Computed values

ordered Mg₀.₂₅Zn₀.₇₅Pd (space group P4/mmm, #123)
functional: hybrid DFT (HSE06)
density of states within about 0.4 eV of the Fermi level: 0.193 states/eV per atom

HfSe₅TaTeZr (space group Cm, #8)
functional: r2SCAN+rVV10
formation energy: -1.22 eV per atom

AsBiTe₃ (space group P2₁/m, #11)
functional: SevenNet-l3i5 (machine-learned potential)
bulk modulus: 19 GPa

Pt₂SiSr(11-20) slab (space group P6₂22, #180), 10.3 Å film
functional: r2SCAN+SOC
work function: 3.70 eV

B₄MoNb₂Zr (space group C2/m, #12)
functional: DFT (r2SCAN)
lattice constant a: 5.667 Å
lattice constant b: 3.274 Å
lattice constant c: 10.89 Å
density: 6.946 g/cm³
mean distance to the nearest neighbour: 2.298 Å
mean distance from Zr to its 6 nearest neighbours: 2.405 Å

Au₃Ba₂Sb₄Sn (space group C222, #21), Sr_Ba defect, 1 in 6
functional: AM05
remark: doubtful: it includes the strain energy of another functional's geometry
substitution energy: 0.75 eV

Ba₅Bi₃O (space group Fmmm, #69), neutral V_O defect, 36-atom cell, from the pure elements
functional: r2SCAN+D3(BJ)
formation energy: 5.10 eV

AlB2-type MgB2 (space group P6/mmm), Zn substituting for Mg, 1 in 24
functional: DFT (r2SCAN)
lattice constant a: 3.069 Å
lattice constant c: 3.499 Å
mean distance from the doped site to its 12 nearest neighbours: 2.488 Å
change in volume per atom: -0.268 %

Ir₂RuW₃ (space group P4/mmm, #123)
functional: DFT (PBEsol)
bulk modulus: 352 GPa

As₃La₈PSe₄ (space group R-3m, #166), Br_Se defect (site 1 of 2), 1 in 8
functional: DFT (r2SCAN)
density of states within about 0.4 eV of the Fermi level: 0.441 states/eV per atom

Cu₃Sr (space group C2/m, #12), neutral V_Cu defect (site 4 of 4), 36-atom cell
functional: DFT (r2SCAN)
mean outward shift of the defect site's first shell of neighbours: 0.113 Å
largest shift of a host atom: 0.233 Å

ordered Ta₀.₃₇₅Nb₀.₆₂₅P (space group Cm, #8)
functional: DFT (r2SCAN)
lattice constant a: 15.19 Å
lattice constant b: 3.333 Å
lattice constant c: 11.90 Å